DFT results

PbTe (I4/mmm, #139) by r2SCAN+rVV10 -> E_form -0.38 eV/atom [experimental value: PbTe (Fm-3m): formation enthalpy = -70.7 kJ/mol (298 K)]
Au₂CaP₄ (Fddd, #70) by r2SCAN -> real relative permittivity (n² − k²) at 633 nm 18, imaginary permittivity ε″ at 633 nm 4.6